(100) PtNiAl₂ surface (Pmn2₁), 6.2 Å film; r2SCAN meta-GGA; electronic DOS in a window of about ±0.2 eV centered on the Fermi energy 0.361 states/eV per atom
Pd₂Au₃, film, in (100) orientation,, about 8 Å thick ({211} on the underlying cubic axes), with Co for the outermost Pd; DFT (PBEsol) (remark: doubtful); electronic DOS in a window of about ±0.2 eV centered on the Fermi energy 1.151 states/eV per atom
CV₂, film, in (101̄0) orientation,, about 10 Å thick; optB86b-vdW; electronic DOS in a window of about ±0.2 eV centered on the Fermi energy 0.866 states/eV per atom
RhTe2 (Pa-3), (001) surface, 9.6 Å film; r2SCAN meta-GGA; electronic DOS in a window of about ±0.2 eV centered on the Fermi energy 0.477 states/eV per atom
(110) CsCl-type TiRu surface, 4.4 Å film; DFT (PBE); electronic DOS in a window of about ±0.2 eV centered on the Fermi energy 0.774 states/eV per atom
cobalt monophosphide, film, in (001) orientation,, about 11 Å thick, with As for the outermost P; DFT (PBEsol); electronic DOS in a window of about ±0.2 eV centered on the Fermi energy 0.455 states/eV per atom
(112̄0) NiAs-type palladium antimonide surface, 4.1 Å film; optB88-vdW; electronic DOS in a window of about ±0.2 eV centered on the Fermi energy 0.611 states/eV per atom
nickel germanide, film, in (100) orientation,, about 8 Å thick; r2SCAN meta-GGA; electronic DOS in a window of about ±0.2 eV centered on the Fermi energy 0.490 states/eV per atom